stannite-type copper manganese tin selenide; r2SCAN; bulk modulus 61 GPa
Sc₄RhZn₃ intermetallic in #123; r2SCAN; mean Bader charge (Sc) 1.49 e; mean Bader charge (Rh) -1.83 e; mean Bader charge (Zn) -1.37 e
K₂LiGaBi₂ intermetallic in #72; r²SCAN+rVV10; quadrupole coupling size (Li) 0.058 MHz; highest NQR line (Li) 0.031 MHz; field gradient Vzz (Ga) 1.68 ×10²¹ V/m²; field gradient's asymmetry (Ga) 0.32; quadrupole coupling size (Ga) 6.94 MHz; highest NQR line (Ga) 3.53 MHz
CoAsTe in #198; r2SCAN; electron density of states mass 4.8 m_e; effective density of conduction states at 300 K 2.6e+20 per cm³; distance to the next conduction band 0.00 eV; hole mass 0.40 m_e; hole density of states mass 2.2 m_e; effective density of valence states at 300 K 8.2e+19 per cm³